Calculated properties

| formula | symmetry | case | theory | remark | result |
|---|---|---|---|---|---|
| Na2PtZn | P4/mmm, no. 123 | - | PBE | - | mean density of states in a window of roughly ±0.2 eV centred on E_F 0.266 states/eV per atom |
| Au5Sb | R32, no. 155 | (0001)-plane biaxial strain: +1.6% | WC | doubtful | mean density of states in a window of roughly ±0.2 eV centred on E_F 0.245 states/eV per atom |
| NiSi | Pmmn | -2.25% uniaxial strain along [100], other dimensions held | PBEsol | - | mean density of states in a window of roughly ±0.2 eV centred on E_F 0.265 states/eV per atom; mean Fermi speed 5.926 10⁵ m/s; E(ε) − E(0) 4.163 meV atom⁻¹; uniaxial tensile stress (negative in compression) -5.078 GPa |
| TaNbAsP | Pmm2, no. 25 | uniaxially strained by -0.8% along [010] | PBE | doubtful | mean density of states in a window of roughly ±0.2 eV centred on E_F 0.141 states/eV per atom |
| PtPdNiSi | Pmc21, no. 26 | - | LAK | - | mean density of states in a window of roughly ±0.2 eV centred on E_F 0.501 states/eV per atom |
| ZrN | P63/mmc | +1.5% uniaxial strain along [11-20], other dimensions held | LDA | - | mean density of states in a window of roughly ±0.2 eV centred on E_F 0.256 states/eV per atom; E(ε) − E(0) 3.910 meV atom⁻¹; uniaxial tensile stress (negative in compression) 7.465 GPa |
| NaLaIrO4 | I4mm, no. 107 | - | BLYP | - | mean density of states in a window of roughly ±0.2 eV centred on E_F 0.524 states/eV per atom |
| Li2Mg4CoAu | R-3m | -1.2% uniaxial strain along [0001] | PBEsol | - | mean density of states in a window of roughly ±0.2 eV centred on E_F 0.529 states/eV per atom; E(ε) − E(0) 0.885 meV atom⁻¹; uniaxial tensile stress (negative in compression) -1.437 GPa |
| RuMo2Al | Fm-3m | on the lattice of RuCo2Al | r²SCAN | - | mean density of states in a window of roughly ±0.2 eV centred on E_F 0.937 states/eV per atom; mean Fermi speed 4.406 10⁵ m/s |
| RuRh | R-3m, no. 166 | - | LDA | - | mean density of states in a window of roughly ±0.2 eV centred on E_F 0.960 states/eV per atom; mean Fermi speed 6.451 10⁵ m/s |
| WP (tungsten phosphide) | I41md, no. 109 | - | PBE | - | mean density of states in a window of roughly ±0.2 eV centred on E_F 0.528 states/eV per atom; mean Fermi speed 4.821 10⁵ m/s; Hill-averaged shear modulus G_H 120.8 GPa; Young's modulus E in the Hill approximation 310.6 GPa; elastic tensor component C11 410.4 GPa; elastic tensor component C12 183.2 GPa |
| LiSb | P4/mmm | - | PBEsol | - | mean density of states in a window of roughly ±0.2 eV centred on E_F 0.290 states/eV per atom; mean Fermi speed 13.28 10⁵ m/s; Hill-averaged shear modulus G_H 14.49 GPa; Young's modulus E in the Hill approximation 39.21 GPa; elastic tensor component C11 129.0 GPa; elastic tensor component C12 5.68 GPa |
| AgAuSn8 | C222 | on the lattice of NiAuSn8 | r²SCAN | - | mean density of states in a window of roughly ±0.2 eV centred on E_F 0.408 states/eV per atom |
| BaCuSnSe4 | I4mm, no. 107 | - | PBEsol | - | mean density of states in a window of roughly ±0.2 eV centred on E_F 0.593 states/eV per atom |
| Ti3MoSi4 | Pmmm, no. 47 | (010) in-plane biaxial strain of -2.25%, no out-of-plane cell relaxation | vdW-DF-cx | - | mean density of states in a window of roughly ±0.2 eV centred on E_F 0.581 states/eV per atom |
| Mo3Ga | Pm-3n, no. 223 | at the lattice parameters of V3Ga | PBEsol | - | mean density of states in a window of roughly ±0.2 eV centred on E_F 0.387 states/eV per atom |
| TaCu | P-6m2 | - | r²SCAN | - | mean density of states in a window of roughly ±0.2 eV centred on E_F 0.598 states/eV per atom; mean Fermi speed 5.014 10⁵ m/s |
| L12 scandium trialuminide | - | - | r²SCAN | - | mean density of states in a window of roughly ±0.2 eV centred on E_F 0.288 states/eV per atom |
| CoSi (cobalt monosilicide) | P63/mmc, no. 194 | - | revPBE | - | mean density of states in a window of roughly ±0.2 eV centred on E_F 0.495 states/eV per atom |
| TiMoS2Se2 | P-6m2, no. 187 | - | LDA | - | mean density of states in a window of roughly ±0.2 eV centred on E_F 0.390 states/eV per atom |
| Sn2GeSi | Pmm2 | -1.5% biaxial strain in the (001) plane | r2SCAN+D3(BJ) | doubtful | mean density of states in a window of roughly ±0.2 eV centred on E_F 0.034 states/eV per atom |
| W4Mo | R-3m | +2% biaxial strain in the (0001) plane | rSCAN | - | mean density of states in a window of roughly ±0.2 eV centred on E_F 0.420 states/eV per atom |
| Ni2AgCuAl2 | Amm2, no. 38 | (001) in-plane biaxial strain of +3.6%, no out-of-plane cell relaxation | PBE | - | mean density of states in a window of roughly ±0.2 eV centred on E_F 0.411 states/eV per atom |
| LaCrAsS | P4/nmm, no. 129 | - | PBEsol | - | mean density of states in a window of roughly ±0.2 eV centred on E_F 0.234 states/eV per atom; largest single-site spin moment (m_max) 2.821 Bohr magnetons |